First-principles data

formula, symmetry, case, functional, remark, result
tetragonal MoSi2 (moly disilicide), No. 139, "nitrogen atoms inserted at random interstitial positions, defect-to-lattice-site ratio 5.8:100", r2SCAN on PBEsol geometries, -, Fermi-level DOS per atom 0.093 states/(eV atom)
cyclo[C(CH)CH(O)CHCCCH]_ad → CHCCHCCCHCHO_ad on the (10-11) surface of Ru, -, -, RPBE//rev-vdW-DF2, not checked against measurements, reaction energy at infinite separation of the adsorbed species -0.74 eV
amorphous Si3N4 with 4.3 NH2 and 4.3 NH per nm², -, "reaction OctPO3H2 → C8H18O3P* + H* (by O-H scission, opening one of the surface's Si-N bonds; OctPO3H2 = octylphosphonic acid), 2.33 nm² cell, gas at 10 Pa", transition-state theory on ωB97M-V//r2SCAN+rVV10, "r2SCAN+rVV10 missed its lab check on sticking probabilities; a higher saddle may lie on the way; its edge-sharing tetrahedra may be unusually reactive; one patch of a glass that a learned potential made; the product can fall back, so it assumes a further step that takes 1 s; the slab has a lower form", "base-10 logarithm of the per-site net rate in s⁻¹ at 150 °C, assuming no competing reactions 2.9; base-10 logarithm of the per-site net rate in s⁻¹ at 250 °C, assuming no competing reactions 2.0; base-10 logarithm of the per-site net rate in s⁻¹ at 350 °C, assuming no competing reactions -0.9; base-10 logarithm of the per-site net rate in s⁻¹ at 450 °C, assuming no competing reactions -3.1"
F_O in amorphous Ga-Zn oxide (Ga:Zn = 5:1), -, "O site, pre-defect bonds to Ga of 1.84/1.92/1.96 Å, E_F = E_C, vs. ½F2 and ½O2", HSE06 (relaxed in HSE06), a learned potential made the glass; not checked against measurements; one site in one model, "defect formation energy, q = +1 0.14 eV; defect formation energy, q = -1 0.97 eV"
"Si(100)-(2×1) passivated with one H per dimer atom, in which 5.1 H/nm² have been swapped for Br", -, "reaction H(surface) + HBr(g) → Br(surface) + H2(g), 1.18 nm^2 surface supercell", RPBE//r2SCAN+rVV10, r2SCAN+rVV10 missed its lab check on metals, "cumulative average reaction energy up to this coverage, starting from zero -0.61 eV; mean ΔE_rxn from 3.4 nm⁻² up to this coverage -0.47 eV"
clean tungsten (110) surface, -, "reaction MoCl5 → MoCl4* + Cl* at a full inhibitor layer of dichlorodimethylsilane (bound by SiMe2Cl2 → SiC2H6* + 2 Cl*; 2.0 per nm²), at a gas pressure of 10 Pa, in a 1.48 nm² simulation cell", transition-state theory on r2SCAN+rVV10, "not checked against measurements; an unconfirmed saddle; the inhibitors move aside, over an unknown barrier; with estimated vibrations", log10(k_−1/s⁻¹) for the reverse step at 400 °C 7.1; log10 of the reactive sticking probability at 400 °C 0.0
anatase TiO2 with 2 Ga for Ti and 1 O vacancy in 12 formula units, -, "lowest arrangement found, stress-free, space group C2/m, the ideal anatase cell's axes a ≤ b", PBEsol on r2SCAN+rVV10 geometries, not checked against measurements, a-axis Born effective charge averaged over the O atoms -2.99 e; mean Born charge of oxygen in the b direction -2.77 e; Born effective charge along c averaged over all O ions -2.72 e
cubic boron monoarsenide, -, "Li interstitial (Li(i)), q = +1, no scattering by free electrons or holes", HSE06 (partly with r2SCAN force constants) + T-matrix and Boltzmann transport, the same calculation in r2SCAN missed its lab check on dopants that give free carriers, "threshold defect concentration (10% decrease in lattice thermal conductivity κ_lat, 300 K) 1.4e+18 cm⁻³; threshold defect concentration (50% decrease in lattice thermal conductivity κ_lat, 300 K) 1.7e+19 cm⁻³"
α-gallium mononitride, -, "S–H complex (S(N)–H(i)), charge 0, atom: S with 4 Ga at 2.24 to 2.35 Å, part of the defect", DFT (r2SCAN), -, ground-state q_Bader(S) -1.02 e
"the aqueous conversion of [CoF(OH)(H2O)4] (octahedral, quartet) to [CoF(OH)(H2O)2] (tetrahedral, quartet)", -, balanced by liquid water, r2SCAN-D4/SMD//B3LYP-D4 with no outer waters, not checked against measurements, standard Gibbs free energy change at 25 °C -1.6 kJ/mol
reaction step from Al(CH3)3F* and MoOF3* to Al(CH3)2F* and MoO(CH3)F3* on the Mo(110) facet, -, -, harmonic transition-state theory on optB88-vdW//rev-vdW-DF2, "the same calculation in rev-vdW-DF2 missed its lab check on barriers; a pose with a barely broken bond is lower; only an estimate, as no saddle converged; further bonds break past the saddle", "log10 of the reverse rate constant in s⁻¹ at 300 °C, per site at unit coverages 6.1"
trigonal Ag3O, No. 162, r2SCAN lattice parameters and atomic positions, r2SCAN with spin–orbit coupling, "it has a gap, or nearly one, in some functional, so may be no metal", mean Fermi velocity v_F 3.99 ×10⁵ m/s
CaPdCd2, Pnma, "r2SCAN structure, axes c < a < b", DFT (r2SCAN), -, ballistic conductance per unit area across the (001) plane 0.419 ×10¹⁵ S/m²; ballistic conductance per unit area across the (100) plane 0.445 ×10¹⁵ S/m²; ballistic conductance per unit area across the (010) plane 0.512 ×10¹⁵ S/m²; ballistic conductance per unit area across the (110) plane 0.489 ×10¹⁵ S/m²; ballistic conductance per unit area across the (101) plane 0.431 ×10¹⁵ S/m²; ballistic conductance per unit area across the (011) plane 0.442 ×10¹⁵ S/m²
a-SiO2 (4.1 OH/nm²), -, "reaction [C6H4N3]* + Hf(NMe2)4 → NMe2* + [C6H4N3]Hf(NMe2)3 (Hf(NMe2)4 = tetrakis(dimethylamido)hafnium) at a full inhibitor layer of benzotriazole (bound by benzotriazole + OH* → C6H4N3* + H2O; 2.1 per nm²), at a gas pressure of 10 Pa, in a 1.45 nm² simulation cell", transition-state theory on r2SCAN+rVV10, not checked against measurements; an unconfirmed saddle; one patch of a glass that a learned potential made; the slab has a lower form; with estimated vibrations, "log10 A (s⁻¹), reaction from the adsorbed state, 250 °C 10.5; log10 of the first-order rate constant for reaction of the adsorbed species, in s⁻¹, at 250 °C 2.9"
uncharged aqueous species [AlF2(OH)(H2O)3], -, "six-coordinate octahedral, total spin 0", ωB97M-V/SMD//B3LYP-D4 with no outer waters, -, HOMO eigenvalue -10.550 eV; E_LUMO (possibly a diffuse state) 0.493 eV; continuum solvation free energy ΔG_solv -176.0 kJ/mol; electric dipole moment 10.35 D
amorphous MoO3 with 4.1 × 10¹⁴ OH/cm² (model of Mo native oxide), -, "ethanol adsorbed, at a gas pressure of 10 Pa, in a 1.46 nm² simulation cell", transition-state theory on r2SCAN+rVV10, not checked against measurements; one patch of a glass that a learned potential made, "base-10 logarithm of the equilibrium fractional coverage of the intact adsorbate at 250 °C, without reactions -2.4"